DFT results

yttrium indium aluminum nitride (YIn2AlN4) (Pm, #6) | PBEsol | lowest optical phonon at the zone centre (negative if imaginary) 87.63 cm⁻¹
ordered Ge0.75Si0.25 (R3m, #160), +2.4% biaxial strain in the (11-20) plane, other dimensions held | Tersoff (force field) | energy relative to the unstrained cell 15.10 meV/atom | mean in-plane stress, positive in tension 4.351 GPa
Ga7AlP3As5 (Pm), +2% biaxial strain in the (001) plane | PET-OMAD-S (machine-learned potential) | energy relative to the unstrained cell 8.169 meV/atom | mean in-plane stress, positive in tension 2.927 GPa
cobalt chromium oxide (CoCrO4) (Cmcm, #63), +2.4% biaxial strain in the (010) plane, other dimensions held | PBE (remark: doubtful) | density of states within about 0.4 eV of the Fermi level 0.552 states/eV per atom | spin polarisation near the Fermi level -90.17 %
Fe2Ni2N (Cmmm) | PBEsol | lattice constant a 5.927 Å | lattice constant b 6.171 Å | density 8.085 g/cm³ | mean distance to the nearest neighbour 1.878 Å
h-BN (P63/mmc, #194) | GLLB-SC | mean electron effective mass 0.67 electron masses
barium titanium tin oxide (BaTi2SnO6) (P4/mmm, #123) | PBE0 | computed band gap 2.7 eV
As2S3, freestanding sheet | PBEsol | ionization potential 5.6 eV
gallium yttrium nitride (GaYN2) (P3m1, #156) | PBE (remark: doubtful) | hole mass (harmonic mean over directions) 2.268 m_e
ordered Si0.5Sn0.5 (I-4m2, #119) | r2SCAN | density of states within about 0.2 eV of the Fermi level 0.376 states/eV per atom | mean Fermi velocity 12.87 10⁵ m/s
ordered Ga0.5Al0.5N (P3m1, #156), -1% biaxial strain in the (0001) plane | r2SCAN | mean electron effective mass 0.25 electron masses
AlB2N3 (P63/mmc, #194) | LDA | computed smallest direct gap 2.166 eV